DFT results

Within r2SCAN+rVV10 with independent particles and HSE06's gap, at 589 nm, tetragonal silver gallium disulfide is found to have a birefringence at 589 nm, if that lies below the direct gap of 0.041 and a refractive index at 589 nm, if that lies below the direct gap of 2.61.
monoclinic ordered In0.5GaAl0.5O3 [C2/c, monoclinic] was studied in r2SCAN with independent particles and HSE06's gap, at 589 nm, where its birefringence at 589 nm, if that lies below the direct gap equals 0.044 and its refractive index at 589 nm, if that lies below the direct gap equals 1.87.